| formula | symmetry | method | remark | energy of mixing ΔE_mix (reference states: Ga2Se5 and Ga2S5, both in space group C2/m) [meV/atom] |
|---|---|---|---|---|
| Ga2Se2S3 | C2/m | LDA | doubtful: the cell and its end members may not have kept one structure | -0.078 |
| Ga2Se3S2 | Cm | LDA | doubtful: the cell and its end members may not have kept one structure | 31.65 |
| Ga2SeS4 | C2/m | r2SCAN+D3(BJ) | doubtful: the cell and its end members may not have kept one structure | -66.11 |